Computed values

DFT-r2SCAN run on amorphous Ga-Zn mixed oxide with a molar Ga-to-Zn ratio of 1:1, Ga atom (bonded to 4 O; 3.96 Å from the defect) at interstitial H (charge -1; as H on metal; nearest metals Zn at 1.6 Å, Zn at 2.2 Å, Zn at 2.4 Å, Zn at 2.8 Å and Ga at 2.8 Å) (remark: not checked against measurements; a learned potential made the glass; usually not the lowest form at this charge; includes a lasting rearrangement of the glass; without the cell's charged background, about 0.2 eV higher per unit of positive charge; with the core hole its sign may differ) finished: Ga 1s binding energy shift in the initial-state approximation, relative to the Ga mean in the pristine film = 0.18 eV, initial-state ΔBE(Ga 1s) vs. the same atom without the defect = 0.16 eV
DFT-r2SCAN run on BAs (F-43m) with S replacing 1.56% of the As atoms (5.7×10²⁰ cm⁻³), regularly spaced neutral dopants, constrained to the pristine r2SCAN cell, no SO coupling (remark: not checked against measurements) finished: valence-band shift ΔE_v relative to the undoped crystal, aligned at the host cores = -0.040 eV, Bloch spectral weight of the VB edge = 99 %, proportion of the VBM wavefunction residing on S = 0.5 %, change in CBM energy due to doping, with the host atom cores as reference = -0.069 eV, unfolded spectral weight of the conduction band minimum = 96 %, fraction of the conduction band edge state on sulfur = 3.8 %
rev-vdW-DF2 run on adlayer of Cp on Ir(100), A = 1.19 nm² finished: Φ(θ = 3.4 nm⁻²) = 3.69 eV, mean net charge per adsorbate from Bader analysis, coverage 3.4 per nm² = -0.33 e
transition-state theory on ωB97M-V//r2SCAN+rVV10 run on α-cristobalite SiO₂(101) terminated by 4.9 non-geminal single silanol groups per nm², reaction O-SbI2* + H2O → O-SbI(OH)* + HI (co-reactant's ligand exchange; following O-H* + SbI3 → O-SbI2* + HI; the grafted Sb is bonded to one O of the surface), surface supercell of 1.63 nm² (remark: r2SCAN+rVV10 missed its lab check on barriers; a lower path may exist; the products lie above the transition state) finished: log10 of the rate constant in s⁻¹ from the adsorbed state at 300 °C = 2.1, log10 of the rate constant in s⁻¹ from the adsorbed state at 400 °C = 3.5
r2SCAN+rVV10 run on hydroxylated α-Al₂O₃(0001), with 15.3 bridging OH per nm², reaction O-AlH2(NMe3)* + H2O → O-AlH(OH)(NMe3)* + H2 (co-reactant's ligand exchange; following O-H* + AlH3(NMe3) → O-AlH2(NMe3)* + H2; the grafted Al is bonded to one O and one OH of the surface), simulation cell of area 1.37 nm² (remark: not checked against measurements) finished: adsorption energy E_ads of the reactant (negative = exothermic) = -0.71 eV, energy of the separated products relative to the separated reactants = -1.30 eV, energy of reaction ΔE_r at the most favourable site studied (reactants and products both separated) = -1.40 eV, pre-desorption reaction energy E_rxn (vs. separated reactants) = -1.41 eV, volatile by-product desorption energy = 0.10 eV
RPBE run on Ru [P6₃/mmc], ordered Rh-for-Ru substitution (1 per 16 Ru sites), P-6m2 Ru₁₅Rh cell, zero net charge, [0001] tensile loading, transverse and shear stresses relaxed finished: σ_true at 11.1% tensile strain = 36.1 GPa, σ_true at 12.5% tensile strain = 35.8 GPa, σ_true at 15% tensile strain = 35.0 GPa
r2SCAN+rVV10 on rescaled rev-vdW-DF2 geometries run on Mo(110) surface bearing a layer of atomic F, F coverage of 10.7 atoms/nm² (remark: the same calculation in rev-vdW-DF2 missed its lab check on pure metals) finished: average binding energy per F with μ_F = E(HF, g) − ½ E(H₂, g), negative if exothermic = -1.53 eV
RPBE on r2SCAN geometries run on NiSi₂ [Fm-3m], zinc on the silicon site (Zn_Si) (remark: not checked against measurements) finished: defect formation energy of dissolved Zn, chemical potentials fixed by bulk Zn and bulk Si = -0.28 eV
r2SCAN+rVV10 run on β-Si₃N₄(0001) slab terminated by 6.0 NH₂ and 6.0 NH per square nanometer of surface, N atom (in C4H12N2Si; bonded to 2 C and Si; N-C 1.45 Å, N-Si 1.71 Å) of the adsorbed product of the step N-SiH(NMe2)2* + H → N-SiH(NMe2)(NMeCH2)* + H2 (earlier: SiH(NMe2)3 binds at N-H and loses NMe2 as HNMe2), surface coverage 0.67 nm⁻² (remark: the product may have lower forms) finished: height z (z = 0 at the top heavy atom of the adsorbate-free surface) = 2.6 angstrom
DFT-r2SCAN run on ZnO (P63mc) with Bi on 1.39% of the Zn sites (5.9×10²⁰ cm⁻³), periodic array of neutral dopants, at the undoped r2SCAN lattice, no spin-orbit coupling (remark: not checked against measurements) finished: rigid-band Fermi level above the CBM of the pristine host at the same electron density = 0.869 eV, DOS(E_F) of the pristine host under equivalent rigid-band electron doping = 1.4e+21 per eV per cm³
HSE06 + transition-state theory with a kT/h prefactor run on an O vacancy near the interface of SiO2 on Si(001) (model 3), 2.0 Å into the amorphous SiO2 from interface 1, total charge +1, reaction: among the atoms of Si-H-Si, a step that breaks Si-H and forms Si-Si and O-H (remark: one path at one site in one model; a more direct path may be much lower; the products have a lower arrangement; not checked against measurements) finished: log10 of the ZPE-corrected reverse rate constant in s⁻¹ at 125 °C = -7.5, log10 of the ZPE-corrected reverse rate constant in s⁻¹ at 400 °C = 1.1
DFT-r2SCAN run on amorphous Ga₂O₃, O atom (bonded to 3 Ga; 1.93 Å from the defect) at an O vacancy (charge +2; the missing O was bonded to 3 Ga; nearest metals Ga at 1.8 Å, Ga at 2.1 Å, Ga at 2.4 Å, Ga at 2.8 Å and Ga at 3.3 Å) (remark: such values missed their lab check; a learned potential made the glass; the structure isn't a minimum in HSE06; includes a lasting rearrangement of the glass) finished: ¹⁷O quadrupole coupling constant (C_Q) = 6.01 MHz, asymmetry parameter η of the electric field gradient tensor = 0.44
DFT-HSE06 run on ordered Hf₀.₅Zr₀.₅O₂ [Pc], sulfur on the oxygen site (S_O), on the O sublattice with 2 Hf and 2 Zr neighbours, average bond length 2.19 Å, total magnetization 0 μB for q = +4 and 1 μB for q = +3, in a metastable structure at q = +3 (remark: it has rearranged away from the named sites; one charge is never the lowest (negative U)) finished: ε(+3/+4) − E_v = 2.90 eV, E_c − ε(+3/+4) = 2.72 eV
optB88-vdW//rev-vdW-DF2 run on conversion of adsorbed CH₃CH₂I to adsorbed CH₂CH₂I plus adsorbed hydrogen on Rh(111) covered beforehand by 1.3 hfac per nm², 1.57 nm² cell, hfac: hexafluoroacetylacetonate (remark: the same calculation in rev-vdW-DF2 missed its lab check on clean surfaces' barriers; an adsorbed state may be short-lived; further bonds break past the saddle) finished: reverse reaction barrier with respect to separately adsorbed products = 0.63 eV
PBEsol on HSE06 geometries run on w-AlN, boron–zirconium defect pair (B_Al–Zr_Al), charge -1, spin 1, about Cs symmetry, nucleus: Zr with 5 N at 2.13 to 2.60 Å, part of the defect and with the most spin (remark: hardly checked against measurements for such a metal; sensitive to the k-mesh; much of the isotropic part may be the PAW potential's error; the isotropic part is numerically unsure by about 3 MHz; the orbital term is left out, and may be large; the isotropic part lacks core polarization) finished: isotropic ⁹¹Zr HFCC = -1.29 MHz
ωB97X-D3(BJ) run on transition state for gas-phase ligand exchange between RhCl(PF₃)₂ and SiH(CH₃)₃ to give RhH(PF₃)₂ and SiCl(CH₃)₃, step 2 of the 2-step singlet mechanism finished: r(Si–Cl) for the bond made in the reaction = 2.29 angstrom, bond order (Mayer) of the Si–Cl bond formed on going from reactants to products = 0.65